DFT results

- RuRhInSb4 in P-1: r2SCAN+rVV10 theoretical lowest direct bandgap 0.21 eV